DFT results

At the PBEsol on rescaled r2SCAN geometries level, cleavage through a sheet of interstitial O in the (10-10) plane of GaN [P63mc] (wurtzite structure, 1.51 O per nm² or 1 per 4 primitive cells of the plane, neutral cell, cut between atomic planes 1.84 Å apart, with Ga and N outermost on both sides) (remark: not checked against measurements) shows a W_sep(with O) − W_sep(pure) per O atom for rigid cleavage of -1.57 eV, a rigid-block cohesive strength estimated at the separation of maximum traction in r2SCAN of 33.6 GPa and a relative change in maximum cleavage stress with respect to the pristine crystal, estimated at the separation where the r²SCAN traction peaks of -6.9 %.